Calculated properties

When La2Mo2O7 (Pnnm) is calculated with HSE06 hybrid DFT, the max. abs. magnetic moment per Mo atom (within atomic spheres) is 0.68 μB.
When Cs2MnCl4 (α (low-temperature, K2NiF4 type), I4/mmm) is measured, the ordered moment is 4.9 μB (for Mn, 4.2 K, neutron diffraction). We ran HSE06 hybrid DFT on cesium tetrachloromanganate(II) (P2_1/m) and found that its max. abs. magnetic moment per Mn atom (within atomic spheres) is 4.30 μB.
We ran HSE06 hybrid DFT on LiMgCdF6 (P42nm) and found that its max. abs. magnetic moment per F atom (within atomic spheres) is 0.21 μB and its max. abs. magnetic moment per Cd atom (within atomic spheres) is 0.19 μB.
We ran HSE06 hybrid DFT on TlMgUBr6 (P-31c) and found that its max. abs. magnetic moment per U atom (within atomic spheres) is 2.79 μB.
We ran HSE06 hybrid DFT on SrMgV(PO4)2 (P-1) and found that its max. abs. magnetic moment per V atom (within atomic spheres) is 2.21 μB.
We ran HSE06 hybrid DFT on NaPbMoF6 (P-31c) and found that its max. abs. magnetic moment per Mo atom (within atomic spheres) is 1.76 μB.
When CuGeO3 (C2/m) is calculated with HSE06 hybrid DFT, the max. abs. magnetic moment per Cu atom (within atomic spheres) is 0.76 μB.
When Co6(P3O10)(P2O7)2 (P2_1/m) is calculated with HSE06 hybrid DFT, the max. abs. magnetic moment per Co atom (within atomic spheres) is 2.84 μB.
When EuFe2Br8 (C2/m) is calculated with HSE06 hybrid DFT, the max. abs. magnetic moment per Eu atom (within atomic spheres) is 6.84 μB, the max. abs. magnetic moment per Fe atom (within atomic spheres) is 3.90 μB and the max. abs. magnetic moment per Br atom (within atomic spheres) is 0.17 μB.
When Ag2Ni2AsO6 (C2/m) is calculated with HSE06 hybrid DFT, the max. abs. magnetic moment per Ni atom (within atomic spheres) is 1.57 μB and the max. abs. magnetic moment per Ag atom (within atomic spheres) is 0.11 μB.
We ran HSE06 hybrid DFT on MnGaO3 (Cmcm) and found that its max. abs. magnetic moment per Mn atom (within atomic spheres) is 3.42 μB.
We ran HSE06 hybrid DFT on Na2HgMnI6 (R3) and found that its max. abs. magnetic moment per Mn atom (within atomic spheres) is 4.64 μB.